r2SCAN run on Zn at the coincidence interface of Rh(111) with O-terminated α-quartz SiO2(0001), most stable site, one solute atom per 0.81 nm², matched at 13:4 surface cells, rotated by 13.9°, SiO2 strained by -1.5% and -1.5% (remark: an idealized interface, with no sites tried inside the SiO2) finished: closest Zn-O separation at the solute atom = 1.92 Å, closest Zn-Rh separation at the solute atom = 2.56 Å, Zn solute charge from Bader analysis = 1.31 e, V_Voronoi of the Zn solute = 12.0 Å^3